AuPd3Ta4 (Pm) / r2SCAN / density of states within about 0.2 eV of the Fermi level 0.656 states/eV per atom
ordered In0.4Ga0.4Al0.2Sb (C222) / HSE06 / calculated band gap 0.76 eV
Co2Ni3Pt2 (C2/m), +1.6% uniaxial strain along [010] / PBEsol / density of states within about 0.2 eV of the Fermi level 1.072 states/eV per atom / spin polarisation near the Fermi level -68.34 % / largest spin moment on one atom 1.819 μB / energy relative to the unstrained cell 1.687 meV/atom / uniaxial stress, positive in tension 2.808 GPa
Ca3Fe2O6 (R-3c) / MACE-MPA-0 (machine-learned potential) / elastic constant C44 47.17 GPa / Poisson's ratio (Hill average) 0.275 / longitudinal speed of sound in a polycrystal 7.038 km/s / transverse speed of sound in a polycrystal 3.921 km/s / elastic Debye temperature 563.6 K